Si(111)-F surface, reaction H(g) + F* → HF(g) (abstraction by a radical) at a surface Si atom, 1.15 nm² cell by HSE06-D3(BJ)//r2SCAN+rVV10 with a ωB97M-V cluster correction (remark: not checked against measurements) → adsorption energy before reaction (negative if bound) 0.02 eV, reaction energy (from the separated reactants to the separated products) -0.22 eV, reaction energy (from the separated reactants to the adsorbed products, before desorption) -0.46 eV, desorption energy of the gaseous product 0.25 eV
α-cristobalite SiO2(101) with 4.9 OCH3 per nm², etch step (*O)3Si(OCH3) + HF(g) → (*O)3SiF + CH3OH(g) (HF replacing OCH3), 1.63 nm² cell by RPBE//r2SCAN+rVV10 (remark: not checked against measurements) → adsorption energy before reaction (negative if bound) -0.15 eV, reaction energy (from the separated reactants to the separated products) -0.57 eV, reaction energy (from the separated reactants to the adsorbed products, before desorption) -0.46 eV, desorption energy of the gaseous product -0.12 eV
clean GaSb (110), reaction Ga(C2H5)3(g) → Ga(C2H5)2* + C2H5* (dissociative adsorption; Ga(C2H5)2 goes to the Sb atom and C2H5 to the Ga atom) at two bonded surface atoms (bare Ga and bare Sb), 1.58 nm² cell by RPBE//r2SCAN+rVV10 (remark: not checked against measurements) → adsorption energy before reaction (negative if bound) 0.25 eV, reaction energy (from the separated reactants to the product) 0.06 eV
monoclinic HfO2(-111), bare, reaction H2 → H* + H* (dissociative adsorption), 1.31 nm² cell by r2SCAN+rVV10 (remark: not checked against measurements) → adsorption energy before reaction (negative if bound) -0.22 eV, reaction energy (from the separated reactants to the product) 0.17 eV, reaction energy (from the separated reactants to the product, at the best site found) 0.10 eV
Ge(110) surface with all other surface sites capped by H, reaction Si(SiH3)4(g) → Si(SiH3)3* + SiH3* (dissociative adsorption) at two bonded surface atoms (bare Ge and bare Ge), 1.36 nm² cell by HSE06-D3(BJ)//r2SCAN+rVV10 (remark: not checked against measurements) → adsorption energy before reaction (negative if bound) -0.86 eV, reaction energy (from the separated reactants to the product) -2.21 eV
otherwise H-terminated Ge(001)-(2×1), reaction SiHCl3(g) → SiHCl2* + Cl* (dissociative adsorption; SiHCl2 goes to the Ge atom and Cl to the Sn atom) at the two atoms of one dimer (bare Ge and bare Sn), 2.56 nm² cell by HSE06-D3(BJ)//r2SCAN+rVV10 (remark: not checked against measurements) → adsorption energy before reaction (negative if bound) -0.62 eV, reaction energy (from the separated reactants to the product) -1.70 eV
unmodified α-Al2O3(0001) surface, ligand transfer O* + COF2 → O-COF* + F*, which hands F to a top Al atom (originally bonded to 3 O), 1.37 nm² cell by RPBE//r2SCAN+rVV10 (remark: not checked against measurements) → adsorption energy before reaction (negative if bound) -0.32 eV, reaction energy (from the separated reactants to the product) -1.59 eV, reaction energy (from the separated reactants to the product, at the best site found) -2.31 eV
five-coordinate site of α-AlF3(01-12), ligand transfer F* + Zn(CH3)2 → CH3* + ZnF(CH3), which hands CH3 to a top Al atom (originally bonded to 5 F), 1.92 nm² cell by r2SCAN+rVV10 (remark: not checked against measurements) → adsorption energy before reaction (negative if bound) -1.16 eV, reaction energy (from the separated reactants to the separated products) 1.71 eV, reaction energy (from the separated reactants to the adsorbed products, before desorption) -0.34 eV, desorption energy of the gaseous product 2.05 eV